{"formula": "Fe6CoNi", "sg": "Amm2", "xc": "GGA-PBEsol", "lattice constant a [Å]": 3.964, "lattice constant b [Å]": 5.624, "lattice constant c [Å]": 7.929, "density [g/cm³]": 8.505, "mean distance to the nearest neighbour [Å]": 2.423}
{"formula": "monoclinic RuNi₂Cu₂", "sg": "C2/m", "case": "+1.5% biaxial strain parallel to (100)", "xc": "GGA-PBEsol", "lattice constant a [Å]": 7.979, "lattice constant b [Å]": 3.600, "lattice constant c [Å]": 5.745, "density [g/cm³]": 9.900, "mean distance to the nearest neighbour [Å]": 2.479, "shortest distance from Ni to its first shell of neighbours [Å]": 2.492}